First-principles data

[MACE-MPA-0 (machine-learned potential)] CoAuAgIn (F-43m) (remark: not the ground state): lowest ω_opt(Γ) (< 0 if imaginary) = 86.46 cm⁻¹
[DFT-r2SCAN] Ca4NiSe6 (R-3c): density = 4.306 g cm⁻³, average nearest-neighbor distance = 2.658 Å, lattice parameter along the a axis = 11.46 Å, c = 14.09 Å, average first-shell bond length around the Se site = 2.498 Å